Simulation summary

When SnGe4Se2Te3 [Cm] is calculated with TASK, the directionally averaged hole effective mass (harmonic mean) is 0.063 m₀.
When Pb5SSe2Te2 [R3m] is calculated with TASK, the directionally averaged hole effective mass (harmonic mean) is 0.153 m₀.
When Be4NaAs3 [P4/mmm] is calculated with r²SCAN, the directionally averaged hole effective mass (harmonic mean) is 0.300 m₀.
When LiGeP [P3m1] is calculated with r2SCAN-L, the directionally averaged hole effective mass (harmonic mean) is 0.558 m₀.
When Au2In2TeSe3 [C2] is calculated with SCAN+rVV10 (remark: doubtful), the directionally averaged hole effective mass (harmonic mean) is 0.765 m₀.
We ran r²SCAN on BeCd6S7 [R3m] and found that its directionally averaged hole effective mass (harmonic mean) is 0.486 m₀, its shear modulus (VRH average) is 12.02 GPa, its Young's modulus E in the Hill approximation is 33.88 GPa, its elastic modulus C11 is 73.53 GPa and its elastic modulus C12 is 58.90 GPa.
We ran TASK on RbGeP [R3m] and found that its directionally averaged hole effective mass (harmonic mean) is 0.574 m₀.
When Ca4Li2Na2SbAsP2 [Pm] is calculated with r²SCAN, the directionally averaged hole effective mass (harmonic mean) is 1.072 m₀, the maximum phonon frequency at Γ (simulation cell) is 330.1 cm⁻¹ and the excess enthalpy over a mechanical mixture of Pm NaLiCa2AsP and Pm NaLiCa2SbP is 1.854 meV atom⁻¹.
When NbNaCs2Se4 [I-42m] is calculated with MS1, the directionally averaged hole effective mass (harmonic mean) is 1.538 m₀.
We ran GGA-PBEsol on Cs6B2AsP3 [P1] (remark: doubtful) and found that its directionally averaged hole effective mass (harmonic mean) is 1.549 m₀.
We ran GGA-PBEsol on Rb2Ca2SbBi [P4mm] (remark: doubtful) and found that its directionally averaged hole effective mass (harmonic mean) is 2.741 m₀.
We ran GGA-PBEsol on LaGeNO2 [Imma] (remark: doubtful) and found that its directionally averaged hole effective mass (harmonic mean) is 0.841 m₀.
We ran r²SCAN on ZnMgLi2As2 [P-4m2] (1 + 1 superlattice) and found that its directionally averaged hole effective mass (harmonic mean) is 0.243 m₀.
When Hf2N2Se [Immm] is calculated with WC, the directionally averaged hole effective mass (harmonic mean) is 0.279 m₀.
We ran GGA-PBEsol on CdMgSi2As4 [I-4] and found that its directionally averaged hole effective mass (harmonic mean) is 0.199 m₀, its shear modulus (VRH average) is 29.67 GPa, its Young's modulus E in the Hill approximation is 77.23 GPa, its elastic modulus C11 is 98.58 GPa and its elastic modulus C12 is 48.99 GPa.
We ran TASK on AgBa2As [R-3m] (remark: doubtful) and found that its directionally averaged hole effective mass (harmonic mean) is 1.918 m₀.
When GaRuBa2O6 [Fm-3m] is calculated with v2-sregTM (remark: not the ground state; doubtful), the directionally averaged hole effective mass (harmonic mean) is 2.202 m₀.
When SnBaTeO6 [P-6c2] is calculated with vdW-DF2, the directionally averaged hole effective mass (harmonic mean) is 2.225 m₀, the shear modulus (VRH average) is 34.06 GPa, the Young's modulus E in the Hill approximation is 89.21 GPa, the elastic modulus C11 is 163.3 GPa and the elastic modulus C12 is 85.95 GPa.
We ran GGA-PBEsol on AuRb4I3 [Cmmm] (remark: doubtful) and found that its directionally averaged hole effective mass (harmonic mean) is 4.263 m₀.
When CdCaSr4O6 [C2/m] is calculated with GGA-PBEsol (remark: doubtful), the directionally averaged hole effective mass (harmonic mean) is 1.464 m₀.
When CaZnAsH [R-3m] is calculated with LDA, the directionally averaged hole effective mass (harmonic mean) is 0.240 m₀.
We ran LDA on Zn2OCl2 [P-3m1] and found that its directionally averaged hole effective mass (harmonic mean) is 0.920 m₀, its shear modulus (VRH average) is 16.05 GPa, its Young's modulus E in the Hill approximation is 43.38 GPa, its elastic modulus C11 is 121.1 GPa and its elastic modulus C12 is 77.36 GPa.
We ran r²SCAN on Li2MgCl2Br2 [Cmmm] (remark: doubtful) and found that its directionally averaged hole effective mass (harmonic mean) is 0.935 m₀.
We ran r²SCAN on VMg5O6 [C2/m] (remark: doubtful) and found that its directionally averaged hole effective mass (harmonic mean) is 5.521 m₀.